With PBE, we obtain for Sc₂CaSi₂O₈ (space group #165) (-2.4% (0001) biaxial strain) a lattice constant a of 5.241 Å, a lattice constant c of 15.87 Å, a density of 2.764 g/cm³, a mean distance to the nearest neighbour of 1.744 Å, a shortest distance from Ca to its first shell of neighbours of 2.406 Å and a longest distance from Ca to its first shell of neighbours of 2.406 Å.
With r2SCAN, we obtain for MnCrSe₂ (space group #44) (remark: doubtful: it includes the strain energy of another functional's geometry) a formation energy of -0.72 eV per atom.
Calculations on scheelite-type samarium orthoarsenate (uniaxially strained by -3.6% along [100], zero transverse strain) with MACE-MPA-0 (machine-learned potential) yield an energy relative to the unstrained cell of 12.77 meV/atom and a uniaxial stress, positive in tension of -9.091 GPa.
Calculations on B2NAs (space group P-6m2) with LDA yield a volume of 12.8 Å³ per atom.
With r2SCAN, we obtain for Ti₆ZrN₇ (space group #12) a shortest distance from Ti to its first shell of neighbours of 2.056 Å and a longest distance from Ti to its first shell of neighbours of 2.209 Å.
Calculations on CdZnS2 (space group P3m1) (+3% uniaxial strain along [11-20], other dimensions held) with PW91 yield a calculated smallest direct gap of 1.319 eV.
With PET-OMAD-S (machine-learned potential), we obtain for antifluorite K2O (space group Fm-3m) (+0.8% uniaxial strain along [111]) an energy relative to the unstrained cell of 0.084 meV/atom and a uniaxial stress, positive in tension of 0.156 GPa.
Calculations on monoclinic hafnium(IV) oxide (space group #14) ((001) in-plane biaxial strain of +2.4%, no out-of-plane cell relaxation) with PBE yield a hole mass (harmonic mean over directions) of 2.301 m_e.
With PET-OMat-S (machine-learned potential), we obtain for Zn₃CdMgTe₅ (space group #160) a volume of 31.9 Å³ per atom.
With PBE, we obtain for Al₂NbTi₃C₂ (space group #187) (remark: doubtful: it includes the strain energy of another functional's geometry) an energy relative to the P3m1 order of -0.382 meV/atom.
With RPBE, we obtain for BiAg₂ (space group #166) a resistivity times mean free path, ρλ (in the basal plane) of 10.99 10⁻¹⁶ Ω m² and a resistivity times mean free path, ρλ (along c) of 14.07 10⁻¹⁶ Ω m².
With SevenNet-l3i5 (machine-learned potential), we obtain for Pt₂CoSi₆ (space group #139) ([100]–[001] shear strain: +4.5%) an energy relative to the unstrained cell of 3.106 meV/atom and a shear stress of 1.499 GPa.
Calculations on titanium orthosilicate (TiSiO₄) (space group #3) (uniaxially strained by +3% along [001]) with HSE06 yield a calculated band gap of 5.71 eV.
With PET-MAD-S 1.6+D3(BJ) (machine-learned potential), we obtain for yttrium orthotantalate (YTaO₄) (space group #4) ([001]–[010] shear strain: +2.25%) an energy relative to the unstrained cell of 1.375 meV/atom and a shear stress of 1.717 GPa.
With PET-OMat-S (machine-learned potential), we obtain for WTiCN (space group #160) a lowest optical phonon at the zone centre (negative if imaginary) of 156.0 cm⁻¹.
With GLLB-SC, we obtain for CaMg2Sb2 (space group P-3m1) (-1.2% uniaxial strain along [1-100]) an electron effective mass of 0.33 electron masses.
Calculations on In₂CuAg (space group #25) (P = 16 GPa) with r2SCAN yield a volume of 16.5 Å³ per atom.
Calculations on As₃N₅ (space group #44) with HSE06@PBE yield a calculated band gap of 2.44 eV.
With r2SCAN+rVV10, we obtain for CrNbW₂N₄ (space group #156) (remark: doubtful: it includes the strain energy of another functional's geometry) a formation energy of -0.63 eV per atom.
Calculations on germanium monohydride (GeH) (space group #131) with PBE yield a density of states within about 0.2 eV of the Fermi level of 0.296 states/eV per atom and a mean Fermi velocity of 10.94 10⁵ m/s.
Calculations on CuCr2S2Te2 (space group Cm) (-2.25% biaxial strain in the (100) plane) with PBEsol yield a density of states within about 0.4 eV of the Fermi level of 0.356 states/eV per atom, a spin polarisation near the Fermi level of 33.89 %, a largest spin moment on one atom of 2.779 μB, an energy relative to the unstrained cell of 7.683 meV/atom and a mean in-plane stress, positive in tension of -2.742 GPa.
Calculations on ordered Mg₀.₂₅Zn₀.₇₅O (space group #38) (uniaxially strained by -2.4% along [010]) with vdW-DF-cx yield an energy relative to the unstrained cell of 2.132 meV/atom and a uniaxial stress, positive in tension of -2.404 GPa.
With PBE, we obtain for GaAgSi (space group #216) a lattice constant a of 6.125 Å, a density of 5.946 g/cm³ and a mean distance to the nearest neighbour of 2.652 Å.
With PBE, we obtain for PtRhW₆ (space group #123) (remark: doubtful: it includes the strain energy of another functional's geometry) a formation energy of 0.07 eV per atom.
Calculations on ordered GeS₀.₁₂₅Se₀.₈₇₅ (space group #8) with rev-vdW-DF2 yield a lattice constant a of 8.803 Å, a lattice constant b of 7.724 Å, a lattice constant c of 10.96 Å, a density of 5.194 g/cm³, a mean distance to the nearest neighbour of 2.556 Å and a β of the conventional cell of 90.15 °.
Calculations on Zr₂CaBaO₆ (space group #121) (constrained to the SrCaZr₂O₆ lattice) with r2SCAN yield a calculated band gap of 4.34 eV.
Calculations on InGa₅As₆ (space group #156) with PET-OMat-S (machine-learned potential) yield a bulk modulus of 56 GPa.
With PBEsol, we obtain for La2Si2O7 (space group P21/m) a hole mass (harmonic mean over directions) of 1.849 m_e, a shear modulus (Hill average) of 42.01 GPa, a Young's modulus (Hill average) of 110.4 GPa, a Poisson's ratio (Hill average) of 0.315 and a longitudinal speed of sound in a polycrystal of 5.806 km/s.
With PBE, we obtain for AgAu2N (space group P4/mmm) (-1% biaxial strain in the (001) plane) (remark: doubtful: it includes the strain energy of another functional's geometry) an energy relative to the unstrained cell of 14.28 meV/atom.
With PBE, we obtain for B3 beryllium selenide a calculated band gap of 2.67 eV. Experimentally, it has a band gap of 4.2 eV.
Calculations on NaAg3S2 (space group Fd-3m) with HSE06@PBE yield a calculated band gap of 2.10 eV.
With MACE-MPA-0 (machine-learned potential), we obtain for NiIrGe (space group #194) a formation energy of -0.16 eV per atom.